1. thermal ALD of Ir on Ir(111) from IrH(CO)4, then O3, doses: 10 Pa for 2 s then 100 Pa for 10 s, with 5 s purges: a mean-field microkinetic model on r²SCAN+rVV10//rev-vdW-DF2 (worse than guessing on published processes) (remark: this model missed its lab check; the model has no sink for the precursor's carbon, so any that stays limits growth; saturation is unsure, as dense layers rebuild the surface) lowest temperature of the ALD window (scanned from 50 to 400 °C) 50 °C
2. AB-type thermal ALD process for Rh on Rh(111) (A = Rh(C₂H₄)₂(acac), B = NH₃), doses: 10 Pa for 2 s then 100 Pa for 10 s, with 5 s purges, acac: acetylacetonate: a mean-field microkinetic model on optB88-vdW//rev-vdW-DF2 (worse than guessing on published processes) (remark: this model missed its lab check; the model has no sink for the precursor's carbon, so any that stays limits growth; saturation is unsure, as dense layers rebuild the surface) lowest temperature of the ALD window (scanned from 50 to 400 °C) 375 °C